{"compound": "BaSrAuZn intermetallic", "space_group": "Amm2", "method": "r²SCAN", "width of the hyperbolic frequency range [eV]": 0.00, "interband ε_2 averaged over 800–2500 nm": 35}
{"compound": "Sr₂Pd₄In₃ intermetallic", "space_group": "Cmce", "method": "r²SCAN", "width of the hyperbolic frequency range [eV]": 0.00, "interband ε_2 averaged over 800–2500 nm": 44}
{"compound": "Ca₂Au₂InGa₃ intermetallic", "space_group": "Cm", "method": "r²SCAN", "width of the hyperbolic frequency range [eV]": 0.00, "interband ε_2 averaged over 800–2500 nm": 32}
{"compound": "Hf₂PdAl intermetallic", "space_group": "P4/nmm", "method": "r²SCAN", "width of the hyperbolic frequency range [eV]": 0.00, "interband ε_2 averaged over 800–2500 nm": 41}